{"compound": "Pnma CaTiO3(001) on Fm-3m CeO2(110)", "method": "r2SCAN+rVV10", "work of separation [J/m²]": 1.23, "shortest distance across [Å]": 2.33, "interface dipole [eV]": 0.32}